Relaxed structures from a DFT study of Sn on B's site at the coherent twin boundary on (111) in BP (F-43m); a rotation twin

They can include metastable forms, forms that only their symmetry keeps from distorting, and reference structures, such as a clean host or a free molecule. Many lattices were held, and may come from another functional. Learned potentials proposed many of the starting structures, and made any amorphous part.

A periodic cell with the fault and a point defect at one site (167 B, 168 P and 1 Sn atoms, charge +1), relaxed in r2SCAN:
336
Lattice="9.6139 -5.5506 0 0 11.1011 0 0 0 36.678" pbc="T T T"
P 4.796 -2.769 1.902
P 8.008 -2.774 1.912
P 0 0 1.92
P 3.207 0.002 1.912
P 6.409 0 1.917
P 1.605 2.776 1.912
P 4.818 2.782 1.902
P 8.012 2.772 1.912
P 0 5.538 1.902
P 3.204 5.551 1.917
P 6.406 5.553 1.912
P 1.601 8.323 1.912
B 6.392 -3.69 2.544
B 3.222 1.86 2.543
B 0 7.381 2.544
B 1.603 -0.925 2.57
B 4.805 -0.923 2.57
B 8.011 -0.927 2.57
B 0 1.852 2.57
B 6.412 1.851 2.57
B 1.603 4.623 2.57
B 4.808 4.628 2.57
B 8.01 4.625 2.57
B 3.202 7.401 2.57
P 6.378 -3.682 4.489
P 1.611 -0.93 4.533
P 4.805 -0.92 4.533
P 8.008 -0.928 4.533
P 6.414 1.85 4.533
P 0 1.862 4.533
P 3.236 1.869 4.488
P 1.605 4.622 4.533
P 4.808 4.631 4.533
P 8.002 4.621 4.533
P 0 7.365 4.489
P 3.199 7.4 4.533
B 7.969 -4.6 5.128
B 1.645 0.951 5.128
B 0 9.203 5.128
B 3.208 -1.852 5.196
B 6.402 -1.843 5.192
B 4.816 0.929 5.191
B 8.01 0.917 5.192
B 0 3.706 5.196
B 3.212 3.707 5.192
B 6.405 3.699 5.196
B 1.604 6.467 5.192
B 4.798 6.479 5.192
P 7.722 -4.458 7.048
P 1.892 1.094 7.048
P 0 8.918 7.048
P 3.205 -1.849 7.16
P 6.374 -1.809 7.164
P 4.859 0.937 7.164
P 7.994 0.876 7.164
P 0 3.701 7.16
P 3.24 3.741 7.164
P 6.41 3.702 7.16
P 1.619 6.427 7.164
P 4.755 6.487 7.164
B 4.799 -2.769 7.83
B 7.964 -2.705 7.829
Sn 0 0.001 7.85
B 3.289 0.008 7.829
B 6.409 0.002 7.832
B 7.975 2.7 7.83
B 1.65 2.846 7.83
B 4.816 2.782 7.83
B 0 5.542 7.83
B 3.205 5.552 7.832
B 6.325 5.558 7.83
B 1.639 8.251 7.83
P 4.805 -2.772 9.821
P 8.003 -2.767 9.828
P 3.214 0.006 9.827
P 6.409 0.002 9.824
P 1.611 2.783 9.828
P 4.809 2.778 9.821
P 8.011 2.767 9.828
P 0 5.55 9.821
P 3.205 5.553 9.824
P 6.4 5.556 9.828
P 1.604 8.317 9.828
P 0 0.002 10.187
B 3.205 -1.849 10.481
B 6.403 -1.847 10.49
B 4.811 0.931 10.49
B 8.013 0.921 10.49
B 0 3.703 10.481
B 3.211 3.704 10.49
B 6.409 3.702 10.481
B 1.601 6.471 10.49
B 4.803 6.482 10.49
B 7.967 -4.598 10.557
B 1.647 0.953 10.557
B 0 9.201 10.557
P 3.205 -1.848 12.448
P 0 3.702 12.448
P 6.41 3.703 12.449
P 7.981 -4.606 12.502
P 6.405 -1.846 12.454
P 1.633 0.945 12.502
P 4.811 0.93 12.454
P 8.012 0.922 12.454
P 3.21 3.705 12.454
P 1.602 6.473 12.454
P 4.803 6.481 12.454
P 0 9.218 12.502
B 6.389 -3.686 13.132
B 1.608 -0.926 13.115
B 4.805 -0.92 13.103
B 8.01 -0.926 13.103
B 0 1.858 13.115
B 3.225 1.864 13.132
B 6.413 1.852 13.103
B 1.604 4.625 13.103
B 4.809 4.63 13.103
B 8.007 4.625 13.116
B 0 7.379 13.132
B 3.202 7.403 13.104
P 6.399 -3.692 15.084
P 1.605 -0.924 15.075
P 4.806 -0.922 15.068
P 8.012 -0.924 15.068
P 0 1.855 15.076
P 3.215 1.858 15.084
P 6.411 1.853 15.068
P 1.603 4.626 15.068
P 4.808 4.629 15.068
P 8.009 4.626 15.076
P 0 7.391 15.084
P 3.203 7.404 15.068
B 4.801 -2.769 15.728
B 8.009 -2.772 15.724
B 0 0.002 15.72
B 3.207 0.004 15.724
B 6.409 0.002 15.717
B 1.605 2.779 15.724
B 4.813 2.781 15.727
B 8.012 2.774 15.724
B 0 5.545 15.727
B 3.205 5.553 15.717
B 6.407 5.554 15.724
B 1.602 8.325 15.724
P 4.803 -2.771 17.686
P 8.011 -2.773 17.684
P 0 0.002 17.682
P 3.205 0.002 17.684
P 6.409 0.002 17.68
P 1.603 2.778 17.684
P 4.81 2.779 17.685
P 8.011 2.776 17.684
P 0 5.548 17.685
P 3.205 5.552 17.68
P 6.408 5.552 17.684
P 1.603 8.327 17.684
B 8.011 -4.624 18.332
B 3.203 -1.848 18.336
B 6.408 -1.848 18.332
B 1.602 0.927 18.332
B 4.808 0.927 18.332
B 8.011 0.925 18.332
B 0 3.7 18.336
B 3.206 3.703 18.332
B 6.411 3.703 18.336
B 1.602 6.476 18.332
B 4.806 6.478 18.332
B 0 9.252 18.332
P 8.011 -4.624 20.293
P 3.204 -1.849 20.294
P 6.409 -1.849 20.293
P 1.602 0.926 20.293
P 4.807 0.926 20.292
P 8.011 0.926 20.293
P 0 3.701 20.294
P 3.205 3.702 20.292
P 6.41 3.702 20.294
P 1.602 6.476 20.292
P 4.806 6.477 20.293
P 0 9.252 20.293
B 6.409 -3.699 20.942
B 1.602 -0.924 20.943
B 4.807 -0.924 20.943
B 8.011 -0.924 20.943
B 0 1.851 20.943
B 3.205 1.851 20.942
B 6.409 1.851 20.943
B 1.602 4.626 20.943
B 4.807 4.627 20.943
B 8.012 4.627 20.943
B 0 7.401 20.942
B 3.204 7.402 20.943
P 6.409 -3.7 22.902
P 1.602 -0.924 22.903
P 4.807 -0.925 22.902
P 8.011 -0.925 22.902
P 0 1.85 22.903
P 3.205 1.851 22.902
P 6.409 1.85 22.902
P 1.602 4.626 22.902
P 4.807 4.626 22.902
P 8.012 4.626 22.903
P 0 7.401 22.902
P 3.204 7.401 22.902
B 4.807 -2.775 23.552
B 8.011 -2.775 23.553
B 0 0 23.553
B 3.204 0 23.553
B 6.409 0 23.553
B 1.602 2.775 23.553
B 4.807 2.776 23.553
B 8.011 2.776 23.553
B 0 5.551 23.553
B 3.204 5.551 23.553
B 6.409 5.551 23.553
B 1.602 8.326 23.553
P 4.807 -2.776 25.511
P 8.011 -2.776 25.511
P 0 0 25.511
P 3.205 0 25.511
P 6.409 0 25.511
P 1.602 2.775 25.511
P 4.807 2.775 25.511
P 8.012 2.775 25.511
P 0 5.55 25.511
P 3.205 5.55 25.511
P 6.409 5.55 25.511
P 1.602 8.326 25.511
B 8.011 -4.626 26.163
B 3.205 -1.851 26.163
B 6.409 -1.851 26.163
B 1.602 0.925 26.163
B 4.807 0.925 26.163
B 8.011 0.925 26.163
B 0 3.7 26.163
B 3.205 3.7 26.163
B 6.409 3.7 26.163
B 1.602 6.475 26.163
B 4.807 6.475 26.163
B 0 9.25 26.163
P 8.011 -4.626 28.145
P 3.205 -1.851 28.145
P 6.409 -1.851 28.145
P 1.602 0.924 28.145
P 4.807 0.924 28.145
P 8.012 0.924 28.145
P 0 3.699 28.145
P 3.205 3.699 28.145
P 6.409 3.699 28.145
P 1.602 6.475 28.145
P 4.807 6.475 28.145
P 0 9.25 28.145
B 4.807 -2.776 28.802
B 8.012 -2.776 28.802
B 0 -0.001 28.801
B 3.205 -0.001 28.802
B 6.409 -0.001 28.802
B 1.602 2.774 28.802
B 4.807 2.774 28.802
B 8.012 2.774 28.802
B 0 5.55 28.802
B 3.205 5.55 28.802
B 6.409 5.55 28.802
B 1.602 8.325 28.802
P 8.012 -2.777 30.758
P 3.205 -0.001 30.758
P 6.409 -0.002 30.757
P 1.602 2.774 30.758
P 4.807 2.774 30.758
P 8.012 2.774 30.758
P 0 5.549 30.758
P 3.205 5.549 30.758
P 6.409 5.549 30.758
P 1.602 8.324 30.758
P 4.807 8.324 30.758
P 0 11.1 30.756
B 4.807 -0.926 31.409
B 8.012 -0.926 31.409
B 0 1.848 31.409
B 3.205 1.849 31.41
B 6.41 1.849 31.409
B 1.603 4.624 31.409
B 4.807 4.624 31.409
B 8.012 4.624 31.409
B 0 7.399 31.41
B 3.205 7.399 31.409
B 6.409 7.399 31.41
B 1.602 10.175 31.409
P 4.807 -0.926 33.368
P 8.011 -0.927 33.368
P 0 1.848 33.367
P 3.205 1.849 33.369
P 6.409 1.849 33.368
P 1.602 4.624 33.368
P 4.807 4.624 33.368
P 8.012 4.625 33.367
P 0 7.4 33.369
P 3.204 7.4 33.368
P 6.409 7.399 33.369
P 1.602 10.175 33.367
B 6.409 -1.851 34.02
B 1.602 0.924 34.021
B 4.807 0.924 34.02
B 8.011 0.924 34.021
B 0 3.698 34.017
B 3.205 3.7 34.021
B 6.411 3.7 34.017
B 1.603 6.474 34.021
B 4.807 6.474 34.02
B 8.012 6.474 34.021
B 0 9.25 34.021
B 3.203 9.251 34.017
P 8.011 -4.626 35.98
P 6.408 -1.85 35.979
P 3.202 -1.849 35.974
P 1.602 0.924 35.98
P 4.808 0.925 35.979
P 8.011 0.923 35.979
P 0 3.697 35.974
P 3.206 3.7 35.979
P 6.411 3.701 35.974
P 1.602 6.474 35.979
P 4.805 6.476 35.979
P 0 9.251 35.981
B 4.801 -2.773 36.626
B 8.012 -2.776 36.631
B 0 0 36.636
B 3.204 -0.001 36.631
B 6.409 -0.001 36.634
B 1.602 2.775 36.631
B 4.813 2.778 36.626
B 8.011 2.775 36.631
B 0 5.543 36.626
B 6.409 5.55 36.631
B 3.204 5.55 36.634
B 1.602 8.326 36.631

A periodic cell with the fault and a point defect at one site (167 B, 168 P and 1 Sn atoms, charge +1), relaxed in r2SCAN:
336
Lattice="9.6139 -5.5506 0 0 11.1011 0 0 0 36.678" pbc="T T T"
P 4.805 -2.775 1.913
P 8.011 -2.775 1.917
P 0 0 1.918
P 3.204 0 1.918
P 6.408 0.001 1.913
P 9.613 -0.001 1.913
P 1.602 2.776 1.918
P 4.807 2.776 1.917
P 8.013 2.776 1.913
P 3.205 5.55 1.913
P 6.41 5.552 1.913
P 1.602 8.325 1.917
B 6.406 -3.698 2.565
B 1.602 -0.924 2.572
B 4.808 -0.925 2.567
B 8.008 -0.923 2.565
B 0 1.85 2.572
B 3.204 1.85 2.572
B 6.412 1.852 2.565
B 1.602 4.627 2.568
B 4.81 4.627 2.565
B 8.01 4.625 2.568
B 0 7.398 2.566
B 3.204 7.398 2.565
P 6.404 -3.697 4.522
P 9.611 -3.699 4.532
P 4.809 -0.927 4.526
P 8.006 -0.922 4.522
P 3.207 1.851 4.532
P 6.415 1.853 4.522
P 1.602 4.628 4.526
P 4.812 4.628 4.522
P 8.009 4.624 4.526
P 0 7.394 4.522
P 3.204 7.394 4.522
P 1.602 10.173 4.532
B 6.409 -1.85 5.185
B 9.606 -1.842 5.17
B 1.602 0.925 5.193
B 4.818 0.928 5.17
B 8.012 0.925 5.182
B 3.213 3.708 5.17
B 6.41 3.701 5.186
B 9.611 3.689 5.17
B 1.602 6.475 5.185
B 4.807 6.476 5.182
B 8.001 6.479 5.17
B 3.207 9.24 5.17
P 6.412 -1.852 7.15
P 9.6 -1.832 7.121
P 4.83 0.928 7.121
P 8.012 0.925 7.144
P 3.219 3.719 7.121
P 6.407 3.699 7.15
P 9.605 3.678 7.121
P 1.602 6.478 7.15
P 4.807 6.475 7.144
P 7.988 6.478 7.121
P 3.214 9.228 7.121
P 1.602 0.924 7.162
B 3.248 -0.025 7.741
B 1.603 2.825 7.741
B 9.571 5.525 7.741
B 8.016 -2.778 7.802
B 6.421 -0.002 7.811
B 9.61 0.01 7.811
B 4.803 2.773 7.802
B 8.004 2.766 7.811
B 6.398 5.549 7.811
B 3.209 5.561 7.811
B 1.602 8.33 7.802
B 4.814 8.317 7.811
P 3.5 -0.171 9.679
P 1.603 3.115 9.679
P 9.319 5.38 9.679
P 8.012 -2.776 9.792
P 6.462 -0.006 9.808
P 9.593 0.048 9.808
P 7.98 2.732 9.808
P 4.807 2.775 9.792
P 6.356 5.544 9.808
P 3.226 5.599 9.808
P 1.603 8.325 9.792
P 4.839 8.283 9.808
B 6.417 -1.855 10.472
B 9.574 -1.778 10.472
Sn 1.602 0.925 10.479
B 4.89 0.923 10.472
B 8.012 0.925 10.483
B 9.571 3.629 10.472
B 6.402 3.696 10.472
B 3.245 3.772 10.472
B 1.603 6.484 10.472
B 4.807 6.475 10.483
B 7.929 6.474 10.472
B 3.247 9.18 10.472
P 3.216 -1.855 12.446
P 6.415 -1.854 12.438
P 4.816 0.918 12.446
P 8.012 0.925 12.446
P 0.002 3.712 12.446
P 3.204 3.711 12.446
P 6.404 3.697 12.438
P 9.603 3.695 12.446
P 1.603 6.482 12.438
P 4.807 6.475 12.446
P 8.003 6.468 12.446
P 1.603 0.925 12.805
B 6.408 -3.7 13.104
B 4.814 -0.93 13.101
B 8.01 -0.925 13.104
B 6.411 1.851 13.104
B 1.603 4.634 13.101
B 4.809 4.626 13.104
B 8.005 4.621 13.101
B 0 7.398 13.104
B 3.205 7.398 13.104
B 9.568 -3.674 13.17
B 3.251 1.876 13.171
B 1.602 10.123 13.17
P 6.407 -3.699 15.071
P 9.582 -3.682 15.117
P 4.81 -0.927 15.067
P 8.009 -0.924 15.072
P 3.236 1.868 15.117
P 6.412 1.852 15.071
P 1.602 4.629 15.068
P 4.81 4.627 15.071
P 8.009 4.624 15.068
P 0 7.398 15.071
P 3.205 7.398 15.071
P 1.602 10.139 15.117
B 3.211 -0.003 15.731
B 6.409 0.002 15.722
B 9.612 -0.001 15.722
B 1.602 2.782 15.731
B 8.014 2.775 15.722
B 3.206 5.549 15.722
B 9.608 5.547 15.731
B 6.41 5.553 15.722
B 4.805 8.325 15.722
B 7.991 -2.764 15.75
B 4.827 2.787 15.751
B 1.602 8.302 15.751
P 4.806 -2.775 17.686
P 8.002 -2.769 17.702
P 3.207 -0.001 17.692
P 6.409 0.001 17.686
P 1.602 2.779 17.692
P 4.817 2.781 17.702
P 8.012 2.776 17.686
P 9.611 5.549 17.692
P 0 5.55 17.686
P 3.205 5.55 17.686
P 6.41 5.551 17.686
P 1.602 8.315 17.702
B 8.009 -4.624 18.341
B 6.403 -1.846 18.345
B 9.611 -1.848 18.341
B 1.602 0.925 18.337
B 4.809 0.927 18.341
B 8.011 0.925 18.336
B 3.207 3.702 18.341
B 6.415 3.704 18.345
B 1.602 6.469 18.345
B 4.807 6.476 18.336
B 0 9.248 18.341
B 3.205 9.248 18.341
P 8.011 -4.625 20.301
P 3.205 -1.85 20.301
P 6.406 -1.848 20.303
P 1.602 0.926 20.299
P 4.808 0.926 20.301
P 8.011 0.926 20.298
P 0 3.702 20.301
P 3.205 3.702 20.301
P 6.413 3.703 20.303
P 1.602 6.472 20.303
P 4.807 6.476 20.298
P -0.001 9.251 20.301
B 6.408 -3.699 20.95
B 1.602 -0.925 20.949
B 8.01 -0.924 20.95
B 0 1.851 20.949
B 3.205 1.851 20.949
B 6.41 1.851 20.95
B 4.808 4.627 20.95
B 0 7.4 20.95
B 3.204 7.4 20.95
B 4.805 -0.924 20.953
B 1.602 4.624 20.953
B 8.013 4.627 20.953
P 6.408 -3.699 22.909
P 1.602 -0.924 22.909
P 4.806 -0.924 22.911
P 8.011 -0.924 22.909
P 0 1.851 22.909
P 3.204 1.851 22.909
P 6.409 1.851 22.91
P 1.602 4.625 22.911
P 4.807 4.627 22.909
P 8.012 4.627 22.911
P -0.001 7.401 22.91
P 3.204 7.401 22.91
B 4.806 -2.774 23.56
B 8.011 -2.774 23.559
B 0 0.001 23.56
B 3.204 0.001 23.56
B 6.409 0.001 23.56
B 1.602 2.776 23.561
B 4.807 2.776 23.559
B 8.011 2.776 23.56
B 0 5.551 23.56
B 3.204 5.551 23.56
B 6.409 5.552 23.56
B 1.602 8.327 23.559
P 4.806 -2.774 25.518
P 8.011 -2.774 25.517
P 0 0.001 25.518
P 3.204 0.001 25.518
P 6.409 0.001 25.518
P 1.602 2.776 25.518
P 4.807 2.776 25.518
P 8.011 2.777 25.518
P 0 5.552 25.518
P 3.204 5.552 25.518
P 6.409 5.552 25.518
P 1.602 8.327 25.518
B 8.011 -4.624 26.17
B 3.204 -1.849 26.17
B 6.409 -1.849 26.17
B 1.602 0.926 26.171
B 4.806 0.926 26.17
B 8.011 0.926 26.17
B -0.001 3.701 26.17
B 3.204 3.701 26.17
B 6.409 3.702 26.17
B 1.602 6.477 26.17
B 4.806 6.477 26.17
B 0 9.252 26.17
P 8.011 -4.624 28.152
P 3.204 -1.849 28.152
P 6.408 -1.849 28.152
P 1.602 0.926 28.152
P 4.806 0.926 28.152
P 8.011 0.926 28.152
P -0.001 3.702 28.152
P 3.204 3.701 28.152
P 6.409 3.702 28.152
P 1.602 6.477 28.152
P 4.806 6.477 28.152
P -0.001 9.252 28.152
B 4.806 -2.774 28.808
B 8.011 -2.774 28.808
B -0.001 0.001 28.808
B 3.204 0.001 28.808
B 6.409 0.001 28.808
B 1.602 2.776 28.808
B 4.807 2.776 28.808
B 8.011 2.776 28.808
B -0.001 5.552 28.808
B 3.204 5.552 28.808
B 6.409 5.552 28.808
B 1.602 8.327 28.808
P 4.806 -2.774 30.764
P 8.011 -2.774 30.764
P -0.001 0.001 30.764
P 3.204 0.001 30.764
P 6.409 0.001 30.764
P 1.602 2.776 30.764
P 4.806 2.776 30.764
P 8.011 2.776 30.764
P -0.001 5.551 30.764
P 3.204 5.551 30.764
P 6.409 5.551 30.764
P 1.602 8.327 30.764
B 6.409 -3.699 31.415
B 1.602 -0.924 31.415
B 4.806 -0.924 31.415
B 8.011 -0.924 31.415
B -0.001 1.851 31.415
B 3.204 1.851 31.415
B 6.409 1.851 31.415
B 1.602 4.626 31.415
B 4.806 4.626 31.415
B 8.011 4.626 31.415
B -0.001 7.402 31.415
B 3.204 7.402 31.415
P 6.409 -3.7 33.374
P 1.602 -0.924 33.373
P 4.806 -0.924 33.374
P 8.011 -0.925 33.373
P -0.001 1.851 33.373
P 3.204 1.851 33.373
P 6.408 1.851 33.374
P 1.602 4.626 33.374
P 4.806 4.626 33.374
P 8.011 4.626 33.374
P -0.001 7.402 33.374
P 3.204 7.402 33.374
B 8.011 -4.625 34.025
B 3.204 -1.849 34.025
B 6.409 -1.85 34.025
B 1.602 0.926 34.025
B 4.806 0.926 34.025
B 8.011 0.926 34.024
B 0 3.701 34.025
B 3.204 3.701 34.025
B 6.408 3.701 34.025
B 1.602 6.477 34.025
B 4.806 6.476 34.025
B 0 9.252 34.025
P 8.012 -4.625 35.983
P 3.204 -1.849 35.983
P 6.409 -1.85 35.984
P 1.602 0.926 35.984
P 4.806 0.926 35.983
P 8.011 0.926 35.983
P 0 3.7 35.983
P 3.204 3.7 35.983
P 6.409 3.701 35.984
P 1.602 6.476 35.984
P 4.806 6.476 35.983
P 0 9.252 35.983
B 4.806 -2.775 36.634
B 8.012 -2.775 36.636
B 0 0.001 36.637
B 3.204 0.001 36.636
B 6.408 0.001 36.634
B 1.602 2.776 36.637
B 4.806 2.775 36.636
B 8.012 2.776 36.634
B -0.001 5.55 36.634
B 3.204 5.55 36.634
B 6.409 5.552 36.634
B 1.602 8.327 36.636

A periodic cell with the fault and a point defect at one site (167 B, 168 P and 1 Sn atoms, charge +1), relaxed in r2SCAN:
336
Lattice="9.6139 -5.5506 0 0 11.1011 0 0 0 36.678" pbc="T T T"
P 7.979 -2.757 1.868
P 3.214 -0.005 1.914
P 6.408 0.005 1.916
P 9.61 -0.003 1.916
P 1.602 2.787 1.914
P 4.839 2.794 1.868
P 8.016 2.774 1.916
P 3.208 5.548 1.916
P 9.604 5.545 1.914
P 6.41 5.555 1.916
P 1.602 8.289 1.868
P 4.802 8.325 1.916
B 9.569 -3.674 2.506
B 3.249 1.876 2.506
B 1.602 10.125 2.506
B 4.811 -0.927 2.578
B 8.005 -0.919 2.575
B 9.612 1.842 2.575
B 6.417 1.853 2.574
B 1.602 4.631 2.578
B 4.813 4.631 2.575
B 8.007 4.623 2.578
B 3.206 7.393 2.574
B 6.401 7.404 2.575
P 9.322 -3.532 4.426
P 3.496 2.019 4.426
P 1.602 9.839 4.426
P 4.809 -0.926 4.543
P 7.979 -0.886 4.549
P 9.596 1.802 4.549
P 6.459 1.86 4.549
P 1.603 4.628 4.543
P 8.01 4.624 4.543
P 4.84 4.664 4.549
P 3.222 7.353 4.549
P 6.359 7.41 4.549
B 6.403 -1.846 5.215
B 9.571 -1.78 5.213
Sn 1.602 0.925 5.208
B 4.889 0.928 5.213
B 8.011 0.926 5.214
B 9.575 3.628 5.213
B 6.416 3.705 5.215
B 3.248 3.77 5.213
B 1.602 6.468 5.215
B 4.807 6.476 5.214
B 7.929 6.478 5.213
B 3.244 9.179 5.213
P 8.004 -4.618 7.189
P 6.404 -1.847 7.182
P 9.604 -1.848 7.189
P 4.815 0.933 7.189
P 8.012 0.925 7.181
P 3.215 3.703 7.189
P 6.415 3.704 7.182
P 1.602 6.469 7.182
P 4.807 6.476 7.181
P 0.003 9.241 7.189
P 3.202 9.241 7.189
P 1.603 0.925 7.53
B 8.005 -2.771 7.847
B 6.412 0.001 7.844
B 9.612 0.001 7.844
B 4.814 2.78 7.847
B 8.011 2.773 7.844
B 3.207 5.552 7.844
B 6.407 5.552 7.844
B 1.602 8.318 7.847
B 4.807 8.323 7.844
B 3.246 -0.023 7.912
B 1.603 2.822 7.912
B 9.574 5.527 7.912
P 8.012 -2.775 9.837
P 6.414 -0.001 9.834
P 9.613 0.004 9.834
P 4.807 2.775 9.838
P 8.009 2.772 9.834
P 3.206 5.555 9.834
P 6.405 5.55 9.834
P 1.603 8.326 9.838
P 4.81 8.323 9.834
P 3.232 -0.016 9.884
P 1.603 2.807 9.884
P 9.587 5.535 9.884
B 6.41 -1.85 10.492
B 9.604 -1.839 10.51
B 1.603 0.925 10.505
B 4.822 0.928 10.51
B 8.012 0.925 10.492
B 3.215 3.712 10.51
B 6.409 3.7 10.492
B 9.609 3.686 10.51
B 1.602 6.477 10.492
B 4.807 6.476 10.492
B 7.997 6.479 10.51
B 3.209 9.237 10.51
P 8.005 -4.623 12.463
P 6.409 -1.85 12.454
P 9.609 -1.845 12.463
P 1.603 0.925 12.462
P 4.814 0.928 12.464
P 8.012 0.925 12.454
P 3.211 3.705 12.464
P 6.41 3.701 12.454
P 1.603 6.475 12.454
P 4.807 6.476 12.454
P -0.001 9.244 12.464
P 3.206 9.244 12.464
B 6.406 -3.698 13.109
B 9.611 -3.699 13.107
B 4.808 -0.926 13.107
B 8.008 -0.923 13.109
B 3.208 1.852 13.108
B 6.413 1.853 13.109
B 1.603 4.627 13.107
B 4.811 4.628 13.109
B 8.011 4.625 13.107
B 0 7.397 13.109
B 3.205 7.397 13.109
B 1.603 10.173 13.108
P 6.408 -3.699 15.069
P 1.603 -0.926 15.068
P 4.808 -0.925 15.068
P 8.01 -0.924 15.069
P 0 1.851 15.068
P 3.206 1.851 15.068
P 6.412 1.852 15.069
P 1.603 4.626 15.067
P 4.809 4.627 15.069
P 8.012 4.626 15.067
P 0 7.399 15.069
P 3.205 7.399 15.069
B 4.806 -2.775 15.718
B 8.011 -2.774 15.717
B 0 0 15.717
B 3.205 0 15.717
B 6.409 0.001 15.718
B 1.603 2.776 15.717
B 4.808 2.776 15.717
B 8.013 2.776 15.718
B 0 5.55 15.719
B 3.205 5.55 15.718
B 6.41 5.552 15.718
B 1.603 8.325 15.717
P 4.807 -2.775 17.678
P 8.011 -2.775 17.677
P 0 0 17.677
P 3.205 0.001 17.677
P 6.409 0.001 17.678
P 1.603 2.776 17.677
P 4.807 2.776 17.677
P 8.012 2.776 17.678
P 0 5.551 17.678
P 3.205 5.55 17.677
P 6.41 5.552 17.678
P 1.603 8.326 17.677
B 8.012 -4.625 18.327
B 3.204 -1.85 18.327
B 6.409 -1.849 18.327
B 1.602 0.926 18.327
B 4.807 0.926 18.327
B 8.012 0.926 18.327
B 0 3.701 18.327
B 3.205 3.701 18.327
B 6.41 3.701 18.327
B 1.603 6.476 18.327
B 4.807 6.476 18.327
B 0 9.251 18.327
P 8.012 -4.625 20.287
P 3.205 -1.85 20.287
P 6.409 -1.85 20.287
P 1.602 0.926 20.286
P 4.807 0.926 20.287
P 8.012 0.926 20.287
P 0 3.701 20.287
P 3.205 3.701 20.287
P 6.409 3.701 20.287
P 1.603 6.476 20.287
P 4.807 6.476 20.287
P 0 9.252 20.287
B 6.409 -3.7 20.937
B 1.602 -0.924 20.937
B 4.807 -0.925 20.937
B 8.012 -0.925 20.937
B 0 1.851 20.937
B 3.205 1.851 20.937
B 6.409 1.851 20.937
B 1.602 4.626 20.937
B 4.807 4.626 20.937
B 8.012 4.626 20.937
B 0 7.401 20.937
B 3.205 7.401 20.937
P 6.409 -3.7 22.896
P 1.602 -0.924 22.896
P 4.807 -0.925 22.896
P 8.012 -0.925 22.896
P 0 1.851 22.896
P 3.205 1.851 22.896
P 6.409 1.851 22.896
P 1.602 4.626 22.896
P 4.807 4.626 22.896
P 8.012 4.626 22.896
P 0 7.401 22.896
P 3.205 7.401 22.896
B 4.807 -2.775 23.546
B 8.011 -2.775 23.546
B 0 0 23.546
B 3.205 0 23.546
B 6.409 0 23.546
B 1.602 2.776 23.546
B 4.807 2.776 23.546
B 8.012 2.776 23.546
B 0 5.551 23.546
B 3.205 5.551 23.546
B 6.409 5.551 23.546
B 1.602 8.326 23.546
P 4.807 -2.775 25.504
P 8.011 -2.775 25.504
P 0 0.001 25.504
P 3.205 0.001 25.504
P 6.409 0.001 25.504
P 1.602 2.776 25.504
P 4.807 2.776 25.504
P 8.011 2.776 25.504
P 0 5.551 25.504
P 3.205 5.551 25.504
P 6.409 5.551 25.504
P 1.602 8.326 25.504
B 8.011 -4.625 26.157
B 3.204 -1.85 26.156
B 6.409 -1.85 26.157
B 1.602 0.926 26.156
B 4.807 0.926 26.156
B 8.011 0.926 26.156
B 0 3.701 26.157
B 3.205 3.701 26.157
B 6.409 3.701 26.157
B 1.602 6.476 26.157
B 4.807 6.476 26.156
B 0 9.251 26.156
P 8.011 -4.625 28.139
P 3.204 -1.85 28.138
P 6.409 -1.85 28.139
P 1.602 0.926 28.137
P 4.806 0.926 28.139
P 8.011 0.926 28.138
P 0 3.701 28.139
P 3.204 3.701 28.139
P 6.409 3.701 28.139
P 1.602 6.476 28.139
P 4.807 6.476 28.138
P 0 9.251 28.139
B 4.807 -2.775 28.795
B 8.011 -2.775 28.796
B 0 0.001 28.794
B 3.204 0.001 28.794
B 6.409 0.001 28.795
B 1.602 2.775 28.794
B 4.807 2.776 28.796
B 8.011 2.776 28.795
B 0 5.551 28.795
B 3.205 5.551 28.795
B 6.409 5.551 28.795
B 1.602 8.326 28.796
P 0.001 0.001 30.75
P 3.203 0.001 30.749
P 1.602 2.775 30.75
P 4.806 -2.775 30.75
P 8.011 -2.775 30.752
P 6.409 0.001 30.75
P 4.806 2.776 30.752
P 8.011 2.776 30.75
P -0.001 5.551 30.75
P 3.204 5.551 30.75
P 6.409 5.551 30.75
P 1.602 8.326 30.752
B 6.408 -3.7 31.403
B 1.602 -0.924 31.403
B 4.805 -0.924 31.399
B 8.011 -0.924 31.403
B 0 1.85 31.403
B 3.204 1.85 31.403
B 6.409 1.851 31.403
B 1.602 4.624 31.399
B 4.807 4.626 31.403
B 8.013 4.627 31.399
B -0.001 7.401 31.403
B 3.205 7.401 31.403
P 6.407 -3.699 33.361
P 1.602 -0.924 33.363
P 4.804 -0.923 33.356
P 8.01 -0.924 33.361
P 0 1.851 33.363
P 3.204 1.851 33.363
P 6.41 1.851 33.361
P 1.602 4.623 33.356
P 4.808 4.627 33.361
P 8.014 4.627 33.356
P 0 7.4 33.361
P 3.204 7.4 33.361
B 8.011 -4.625 34.013
B 3.205 -1.85 34.013
B 6.403 -1.846 34.007
B 1.602 0.926 34.018
B 4.807 0.925 34.013
B 8.011 0.926 34.017
B 0 3.701 34.013
B 3.204 3.701 34.013
B 6.415 3.704 34.007
B 1.602 6.469 34.007
B 4.807 6.476 34.017
B -0.001 9.252 34.013
P 8.008 -4.623 35.972
P 6.397 -1.843 35.961
P 9.61 -1.849 35.972
P 1.602 0.925 35.98
P 4.809 0.928 35.972
P 8.011 0.926 35.977
P 3.207 3.702 35.971
P 6.42 3.707 35.961
P 1.602 6.463 35.961
P 4.807 6.476 35.977
P 0 9.248 35.971
P 3.204 9.248 35.972
B 4.804 -2.774 36.63
B 7.993 -2.764 36.602
B 3.206 0 36.63
B 6.407 0.002 36.63
B 9.613 -0.002 36.63
B 1.602 2.777 36.63
B 4.825 2.786 36.602
B 8.014 2.776 36.63
B 3.205 5.549 36.63
B 6.411 5.553 36.63
B 9.612 5.55 36.629
B 1.602 8.305 36.602
